| Crystal | Theory | O2 dissociation energy barrier ΔE‡ [eV] | O2 adsorption energy (dissociative) [eV] | Electron work function prior to the arrival of O2 [eV] |
|---|---|---|---|---|
| O2 on bare (0001)-oriented cobalt | the mean of r²SCAN and BEEF-vdW | 0.00 | -4.85 | 5.04 |
| O2 on 3/4 ML O/Pt(111) under +3% lattice strain | BEEF-vdW (Quantum ESPRESSO) | 1.34 | 0.30 | 6.74 |
| O2 on Nb(110), bare | the mean of r²SCAN and BEEF-vdW | 0.00 | -9.69 | 4.64 |
| O2 on -2%-strained Rh(111) at an oxygen coverage of 3/8 ML (oxygen located away from the pair) | the mean of r²SCAN and BEEF-vdW | 0.00 | -1.78 | 6.24 |
| O2 on Mo(110), with oxygen at 3/8 ML, away from the pair | HSE06 (VASP, layers: 4) | 0.14 | -6.90 | 5.00 |
| O2 on the iridium (111) surface at an oxygen coverage of 3/8 monolayer (oxygen placed next to the pair) | r²SCAN (VASP, free layers: 2, k points: 12, layers: 4, spin orbit: False) | 0.20 | -1.90 | 5.95 |
| O2 on bare (110)-oriented vanadium | BEEF-vdW (Quantum ESPRESSO, free layers: 3, k points: 12, layers: 6) | 0.00 | -9.91 | 4.89 |
| O2 on Pd(111), with oxygen at 1/2 ML | r²SCAN (our DFT code, free layers: 2, k points: 12, layers: 4) | 1.89 | 0.53 | 6.29 |
| O2 on Rh(1 ML)/Ir(111) with 3/4 ML O* | BEEF-vdW (VASP) | 1.15 | -1.00 | 6.90 |
| O2 on a clean Mo monolayer on W(110) | r²SCAN (VASP, free layers: 2, k points: 12, layers: 4) | 0.00 | -8.55 | 4.60 |